PET-OMat-S+D3(BJ) (machine-learned potential) predicts that PbSi4C5 (space group R3m) has a compression modulus of 178 GPa. MACE-MPA-0 (machine-learned potential) predicts that PtNiTa10 (space group C2/m) has a G_VRH of 59.06 GPa, a Hill Young's modulus E_H of 161.9 GPa, a highest Γ-point phonon frequency of the simulation cell of 154.8 cm^-1, a Voigt-Reuss-Hill Poisson ratio ν_VRH of 0.371, a polycrystalline longitudinal sound velocity of 4.187 km/s and a transverse wave speed c_T in a polycrystalline solid of 1.898 km/s.